(1 0 0) Cs$_2$CdAsH surface (P2$_1$/m), 7.2 Å film
functional: DFT (r2SCAN)
slab thickness between the outermost nuclei: 4.740 Å
separation of the closest pair of atoms: 1.871 Å

SrAsH (P21/m), (110) surface, 15.8 Å film
functional: hybrid DFT (HSE06)
slab thickness between the outermost nuclei: 15.14 Å
separation of the closest pair of atoms: 1.539 Å

(1 0 0) tetragonal KBH$_4$ surface, 4.6 Å film
functional: hybrid DFT (HSE06)
slab thickness between the outermost nuclei: 4.010 Å
separation of the closest pair of atoms: 1.221 Å

(10$\bar{1}$0) beta-HCoO$_2$ surface, 8.2 Å film
functional: DFT (r2SCAN)
slab thickness between the outermost nuclei: 8.079 Å
separation of the closest pair of atoms: 0.977 Å

(0 1 0) Rb$_2$CdSbH surface (P2$_1$/m), 7.1 Å film
functional: DFT (r2SCAN)
slab thickness between the outermost nuclei: 5.967 Å
separation of the closest pair of atoms: 1.870 Å

(1 0 0) EuHBr surface (P4/nmm), 4.1 Å film
functional: DFT (PBEsol)
slab thickness between the outermost nuclei: 3.558 Å
separation of the closest pair of atoms: 2.330 Å

MgTiAu4 (Cmmm), (010) surface, 8.6 Å film
functional: DFT (r2SCAN)
remark: doubtful
slab thickness between the outermost nuclei: 7.255 Å

(10$\bar{1}$0) Fr$_2$HCl surface (R$\bar{3}$m), 8.2 Å film
functional: hybrid DFT (HSE06)
slab thickness between the outermost nuclei: 7.367 Å
separation of the closest pair of atoms: 2.862 Å

(1 1 0) NaCaCoH$_6$ surface (F$\bar{4}$3m), 7.3 Å film
functional: hybrid DFT (HSE06)
slab thickness between the outermost nuclei: 6.966 Å
separation of the closest pair of atoms: 1.522 Å

(1 1 0) K$_3$CrH$_6$ surface (Fm$\bar{3}$m), 5.9 Å film
functional: hybrid DFT (HSE06)
slab thickness between the outermost nuclei: 4.632 Å
separation of the closest pair of atoms: 1.718 Å

CaPtH₄(0 0 1) surface (Immm), slab thickness = 10.2 Å
functional: hybrid DFT (HSE06)
slab thickness between the outermost nuclei: 9.342 Å
separation of the closest pair of atoms: 1.633 Å

(1 1 0) Cs$_5$H$_4$Br surface (C2/m), 13.0 Å film
functional: hybrid DFT (HSE06)
slab thickness between the outermost nuclei: 12.28 Å
separation of the closest pair of atoms: 2.785 Å

(0 1 0) CsAsH surface (C2/m), 14.1 Å film
functional: hybrid DFT (HSE06)
slab thickness between the outermost nuclei: 11.27 Å
separation of the closest pair of atoms: 1.541 Å

(1 0 0) Fr$_2$PtH$_2$ surface (I4/mmm), 8.8 Å film
functional: DFT (r2SCAN)
slab thickness between the outermost nuclei: 7.305 Å
separation of the closest pair of atoms: 1.660 Å

(0 1 0) RbH$_2$OF surface (Pnma), 8.3 Å film
functional: DFT (PBEsol)
slab thickness between the outermost nuclei: 6.653 Å
separation of the closest pair of atoms: 1.002 Å

(10$\bar{1}$0) AcOH surface (R$\bar{3}$m), 3.6 Å film
functional: DFT (PBEsol)
slab thickness between the outermost nuclei: 2.590 Å
separation of the closest pair of atoms: 2.169 Å

Ca4Se3 (R-3m), (10-11) surface, 10.6 Å film
functional: DFT (r2SCAN)
remark: doubtful: the cells may differ in a second way, such as a distortion that only some of them made, so their differences needn't come from the stated change
slab thickness between the outermost nuclei: 10.24 Å

CaZnPH (R-3m), (11-20) surface, 8.0 Å film
functional: DFT (r2SCAN)
slab thickness between the outermost nuclei: 6.192 Å
separation of the closest pair of atoms: 1.652 Å

(1 1 0) SrHN surface (I4mm), 7.9 Å film
functional: hybrid DFT (HSE06)
slab thickness between the outermost nuclei: 7.116 Å
separation of the closest pair of atoms: 1.028 Å

(0 1 0) PtAu$_4$Ag surface (Cmc2$_1$), 22.1 Å film
functional: DFT (r2SCAN)
remark: doubtful: the cells may differ in a second way, such as a distortion that only some of them made, so their differences needn't come from the stated change
slab thickness between the outermost nuclei: 21.14 Å

LiNd2O3H (Immm), (010) surface, 3.6 Å film
functional: DFT (PBEsol)
slab thickness between the outermost nuclei: 2.668 Å
separation of the closest pair of atoms: 1.725 Å

(1 1 0) NaRaIrH$_6$ surface (F$\bar{4}$3m), 5.6 Å film
functional: hybrid DFT (HSE06)
slab thickness between the outermost nuclei: 4.593 Å
separation of the closest pair of atoms: 1.651 Å

SrNiH6 (R-3m), (11-20) surface, 11.6 Å film
functional: hybrid DFT (HSE06)
slab thickness between the outermost nuclei: 11.46 Å
separation of the closest pair of atoms: 1.477 Å

(1 0 0) KHSe$_3$ surface (P$\bar{1}$), 12.6 Å film
functional: DFT (PBEsol)
slab thickness between the outermost nuclei: 10.77 Å
separation of the closest pair of atoms: 1.503 Å

(1 1 0) CsCl-type ScAu surface, 19.0 Å film
functional: DFT (r2SCAN)
slab thickness between the outermost nuclei: 16.90 Å

KSnH (Ama2), (100) surface, 9.3 Å film
functional: hybrid DFT (HSE06)
slab thickness between the outermost nuclei: 7.345 Å
separation of the closest pair of atoms: 1.808 Å

(11$\bar{2}$0) RbLiRuF$_6$ surface (P312), 5.3 Å film
functional: DFT (r2SCAN)
remark: doubtful: the run may have ended in a false, metastable or unconverged electronic or spin state
slab thickness between the outermost nuclei: 4.374 Å

RbHS (P21/m), (010) surface, 15.1 Å film
functional: hybrid DFT (HSE06)
slab thickness between the outermost nuclei: 14.05 Å
separation of the closest pair of atoms: 1.344 Å

gamma-ZrH (P42/mmc), (101) surface, 8.1 Å film
functional: DFT (r2SCAN)
slab thickness between the outermost nuclei: 7.060 Å
separation of the closest pair of atoms: 1.987 Å

(1 0 0) RbAgH$_2$Br$_4$ surface (I222), 9.2 Å film
functional: hybrid DFT (HSE06)
slab thickness between the outermost nuclei: 9.240 Å
separation of the closest pair of atoms: 1.497 Å

(11$\bar{2}$0) ScSH surface (P$\bar{6}$m2), 5.2 Å film
functional: hybrid DFT (HSE06)
slab thickness between the outermost nuclei: 3.795 Å
separation of the closest pair of atoms: 1.859 Å

(1 0 0) Ag$_2$H$_2$F$_5$ surface (Immm), 5.3 Å film
functional: DFT (r2SCAN)
slab thickness between the outermost nuclei: 3.898 Å
separation of the closest pair of atoms: 1.022 Å